First-principles data

crystal, case, functional, remark, NQCC C_Q for ¹⁷O [MHz], quadrupolar asymmetry parameter ηQ
a-InGaO (In:Ga = 1:2), "O atom (bonded to 2 In and 2 Ga; 3.64 Å from the defect) at interstitial H (charge +1; as a hydroxyl; nearest metals Ga at 2.3 Å, Ga at 2.4 Å, In at 2.5 Å, Ga at 3.0 Å and In at 3.0 Å)", r2SCAN, such values missed their lab check; a learned potential made the glass, -1.98, 0.74